Calculated properties

Crystal  Space group  Case  Functional  Result
Cu2MgSiOTe3  Cm, #8  -  MACE-MPA-0 (machine-learned potential)  wavenumber of the lowest-lying optical phonon at the Brillouin zone centre (negative if imaginary) 37.13 cm-1
Al2Ni3Ca  P6/mmm, #191  under 4 GPa pressure  DFT-LDA  wavenumber of the lowest-lying optical phonon at the Brillouin zone centre (negative if imaginary) -30.98 cm-1
PdTiGe  P-62m, #189  under biaxial strain of +3.6% in the (0001) plane, other dimensions fixed  r²SCAN  wavenumber of the lowest-lying optical phonon at the Brillouin zone centre (negative if imaginary) 65.49 cm-1
Zn6SeTe5  P-4m2, #115  -  PET-OMat-S (machine-learned potential)  wavenumber of the lowest-lying optical phonon at the Brillouin zone centre (negative if imaginary) 35.53 cm-1
InSc6N7  I4/mmm, #139  -  GGA-PBEsol  wavenumber of the lowest-lying optical phonon at the Brillouin zone centre (negative if imaginary) 96.17 cm-1
NbPt  Pmma  +1.6% uniaxial strain along [001]  HSE  wavenumber of the lowest-lying optical phonon at the Brillouin zone centre (negative if imaginary) 79.68 cm-1
Ti2NbN3  Immm  -  HSE  wavenumber of the lowest-lying optical phonon at the Brillouin zone centre (negative if imaginary) -63.55 cm-1
In3GaSe4  R3m  +3% biaxial strain in the (0001) plane, other dimensions held  r2SCAN+D3(BJ)  wavenumber of the lowest-lying optical phonon at the Brillouin zone centre (negative if imaginary) 15.26 cm-1
CdGa4Sb4Te  R3m  -  r²SCAN  wavenumber of the lowest-lying optical phonon at the Brillouin zone centre (negative if imaginary) 28.29 cm-1; mean κ_lat (T = 300 K) 9.351 W/(m K); κ_L perpendicular to c at 300 K 11.13 W/(m K); isotropic average of the lattice thermal conductivity tensor at 300 K in the absence of isotopic disorder 9.555 W/(m K)
Cd3ZnSe3Te  Pm  -2.4% biaxial strain in the (010) plane, other dimensions held  HSE  wavenumber of the lowest-lying optical phonon at the Brillouin zone centre (negative if imaginary) 32.75 cm-1
CuKS  Cmcm, #63  -  HSE03  wavenumber of the lowest-lying optical phonon at the Brillouin zone centre (negative if imaginary) 71.93 cm-1
CaAl2ZrO6  R3  -  GGA-PBEsol  wavenumber of the lowest-lying optical phonon at the Brillouin zone centre (negative if imaginary) 166.0 cm-1; average electronic part of the relative permittivity 4.164; mean long-wavelength refractive index 2.041; birefringence (n_e − n_o) -0.069
Cu8VNb  Cmmm, #65  -  r²SCAN  wavenumber of the lowest-lying optical phonon at the Brillouin zone centre (negative if imaginary) 108.0 cm-1
Sn2MoHfS8  C2/m, #12  under biaxial strain of +1.5% in the (010) plane, other dimensions fixed  PET-OMat-S (machine-learned potential)  wavenumber of the lowest-lying optical phonon at the Brillouin zone centre (negative if imaginary) -45.04 cm-1
InAuNiSn  P3m1  -  GGA-PBEsol  wavenumber of the lowest-lying optical phonon at the Brillouin zone centre (negative if imaginary) 101.6 cm-1; ρ_ph(300 K) in the ab plane 6.495 μΩ·cm; phonon-limited resistivity along the c axis at 300 K 17.92 μΩ·cm; electron-phonon coupling constant λ 0.375; electronic MFP λ_e (T = 300 K) 11.96 nm
C3BrN  P21/m  -  BEEF-vdW  wavenumber of the lowest-lying optical phonon at the Brillouin zone centre (negative if imaginary) 30.62 cm-1